Computed values

## w-AlN, oxygen-lithium pair (O_{N}–Li_{Al}), charge 0, spin 1/2, about Cs symmetry, nucleus: Li with 3 N at 1.92 to 2.35 Å and 1 O at 2.03 Å, part of the defect, 2.35 Å from the atom with the most spin
PBEsol on HSE06 geometries results
remark: the sign means little, as η is near 1
⁷Li quadrupolar coupling constant C_Q: -0.28 MHz